Simulation summary

Q: What does PBE give for Mn incorporated on the W sublattice (Mn_W) (site 4 of 4) in W4Ni3 (#42) (6.25% Mn)?
A: The average DOS within approximately ±0.4 eV of the Fermi level is 0.863 states/eV per atom, the spin polarisation of the electronic states near the Fermi level is 2.70 %, the total magnetization of the cell is 2.299 Bohr magnetons and the maximum spin magnetic moment on a single atom is 2.324 Bohr magnetons.

Q: What does PBEsol give for Al9In3S14 (Pm)?
A: The average DOS within approximately ±0.4 eV of the Fermi level is 0.165 states/eV per atom.

Task: estimate the LAK result for CoNiAsP (#25).
Answer: average DOS within approximately ±0.4 eV of the Fermi level 0.521 states/eV per atom

Task: estimate the GFN1-xTB (tight binding) result for B substituting for Ge (site 9 of 15) in SnGe15 (Cm) (1 in 30).
Answer: average DOS within approximately ±0.4 eV of the Fermi level 0.112 states/eV per atom

Task: estimate the r2SCAN+D3(BJ) result for a neutral Te vacancy (site 3 of 8) in NbW3Te8 (Pm) (24-atom cell).
Answer: average DOS within approximately ±0.4 eV of the Fermi level 0.377 states/eV per atom

Task: estimate the PBEsol result for ordered W0.5Mo0.5Al5 (#149).
Answer: average DOS within approximately ±0.4 eV of the Fermi level 0.200 states/eV per atom

Q: What does PBEsol give for a neutral O monovacancy (v_O) in rutile VO2 (24-atom cell)?
A: The average DOS within approximately ±0.4 eV of the Fermi level is 0.551 states/eV per atom, the spin polarisation of the electronic states near the Fermi level is 30.58 %, the total magnetization of the cell is 4.396 Bohr magnetons and the maximum spin magnetic moment on a single atom is 0.870 Bohr magnetons.

Q: What does PBEsol give for Au incorporated on the Ni sublattice (Au_Ni) (16-fold site) in C15b ZrNi5 (1 in 20) (remark: doubtful)?
A: The average DOS within approximately ±0.4 eV of the Fermi level is 0.998 states/eV per atom, the spin polarisation of the electronic states near the Fermi level is -5.98 % and the total magnetization of the cell is 0.644 Bohr magnetons.

Q: What does r²SCAN give for Zn incorporated on the Sn sublattice (Zn_Sn) in full-Heusler TiCo2Sn (1 in 8)?
A: The average DOS within approximately ±0.4 eV of the Fermi level is 0.330 states/eV per atom, the spin polarisation of the electronic states near the Fermi level is 58.06 %, the total magnetization of the cell is 14 Bohr magnetons and the maximum spin magnetic moment on a single atom is 1.166 Bohr magnetons.

Q: What does GFN1-xTB (tight binding) give for neutral H at an interstitial site (H_i) in ordered Sn0.5Si4.5C (#8) (36-atom cell)?
A: The average DOS within approximately ±0.4 eV of the Fermi level is 0.196 states/eV per atom.

Task: estimate the PBEsol result for W incorporated on the Hf sublattice (W_Hf) in ordered Hf0.25Zr0.75 (#194) (1 in 6).
Answer: average DOS within approximately ±0.4 eV of the Fermi level 1.117 states/eV per atom

Q: What does r²SCAN give for Pb incorporated on the Al sublattice (Pb_Al) (next to 6 Al, 4 Cu and 4 Ru) in RuCu2Al3 (#51) (1 in 12)?
A: The average DOS within approximately ±0.4 eV of the Fermi level is 0.325 states/eV per atom.